DD-PBE0 on HSE06 geometries gives the (Mg_{Ga} + Zn_{Ga}) complex in wurtzite GaN in P6_3mc, no. 186 (charge 0, spin 1, about Cs symmetry, nucleus: Ga with 4 N at 1.93 to 1.95 Å, 3.76 Å from the atom with the most spin, mean of 2 alike) (remark: probably depends on the cell's size) a quadrupole coupling eQVzz/h of ⁶⁹Ga of -5.37 MHz and a net spin on the atom (in its Voronoi cell) of -0.002 electrons.